First-principles data

Crystal, Symmetry, Theory, Result
potassium scandium uranium oxide K₂ScU₃O₁₁, C2/c, r2SCAN+U, "electrons per atom (filled shells, U 5f) 2.4; band centre from the valence band top (filled shells, U 5f) -2.86 eV; electrons per atom (filled shells, O 2p) 4.6; band centre from the valence band top (filled shells, O 2p) -3.42 eV"
rubidium silver ruthenium chloride RbAgRuCl₆, C2, r2SCAN+rVV10, "electrons per atom (filled shells, Rb 4p) 6.0; band centre from the valence band top (filled shells, Rb 4p) -9.90 eV; electrons per atom (filled shells, Ag 4d) 9.9; band centre from the valence band top (filled shells, Ag 4d) -2.16 eV; electrons per atom (filled shells, Ru 4d) 6.3; band centre from the valence band top (filled shells, Ru 4d) -3.41 eV"
Sc₄Ca₂Sb₃O₂, I4/mmm, r2SCAN meta-GGA, "electrons per atom (filled shells, Sc 3d) 1.8; band centre from the Fermi level (filled shells, Sc 3d) -2.91 eV; electrons per atom (filled shells, Sb 5s) 1.6; band centre from the Fermi level (filled shells, Sb 5s) -10.25 eV; electrons per atom (filled shells, Sb 5p) 4.4; band centre from the Fermi level (filled shells, Sb 5p) -3.30 eV"
BaLa2MgRu, P4/mmm, r2SCAN meta-GGA, "electrons per atom (filled shells, Ru 4d) 7.5; band centre from the Fermi level (filled shells, Ru 4d) -2.14 eV"
intermetallic Zr₆Co₂Ga, Immm, r2SCAN meta-GGA, "electrons per atom (filled shells, Ga 4p) 2.6; band centre from the Fermi level (filled shells, Ga 4p) -2.36 eV"
intermetallic BaPt₂ZnSn, I4̄m2, r2SCAN meta-GGA, "electrons per atom (filled shells, Sn 5s) 1.6; band centre from the Fermi level (filled shells, Sn 5s) -7.64 eV; electrons per atom (filled shells, Sn 5p) 3.0; band centre from the Fermi level (filled shells, Sn 5p) -3.50 eV"
Cs₂PuP₂O₈, P3̄m1, r2SCAN+U, "electrons per atom (filled shells, P 3p) 1.0; band centre from the valence band top (filled shells, P 3p) -4.86 eV; electrons per atom (filled shells, O 2p) 5.0; band centre from the valence band top (filled shells, O 2p) -2.53 eV"
intermetallic Nb₁₂IrGa₃, Pmmm, r2SCAN meta-GGA, "electrons per atom (filled shells, Ga 4p) 2.3; band centre from the Fermi level (filled shells, Ga 4p) -2.74 eV"
intermetallic ScRu₂Al, P4/mmm, r2SCAN meta-GGA, "electrons per atom (filled shells, Sc 3d) 1.8; band centre from the Fermi level (filled shells, Sc 3d) -2.17 eV; electrons per atom (filled shells, Ru 4d) 7.5; band centre from the Fermi level (filled shells, Ru 4d) -1.84 eV; electrons per atom (filled shells, Al 3p) 2.1; band centre from the Fermi level (filled shells, Al 3p) -2.87 eV"
intermetallic YPtIn, P6̄2m, r2SCAN meta-GGA, "electrons per atom (filled shells, Y 4d) 2.0; band centre from the Fermi level (filled shells, Y 4d) -2.55 eV; electrons per atom (filled shells, Pt 5d) 9.0; band centre from the Fermi level (filled shells, Pt 5d) -3.36 eV; electrons per atom (filled shells, In 5s) 1.1; band centre from the Fermi level (filled shells, In 5s) -5.96 eV"
Ir₄Ca₂GeAs₃, P4̄m2, r2SCAN meta-GGA, "electrons per atom (filled shells, As 4s) 1.6; band centre from the Fermi level (filled shells, As 4s) -12.56 eV; electrons per atom (filled shells, As 4p) 3.6; band centre from the Fermi level (filled shells, As 4p) -5.07 eV"
cesium americium bromide Cs₂AmBr₆, P3̄m1, r2SCAN+rVV10, "electrons per atom (filled shells, Cs 5p) 6.0; band centre from the valence band top (filled shells, Cs 5p) -6.94 eV; electrons per atom (filled shells, Am 6d) 2.2; electrons per atom (filled shells, Am 5f) 6.1; band centre from the valence band top (filled shells, Am 5f) -1.42 eV; electrons per atom (filled shells, Br 4p) 5.4"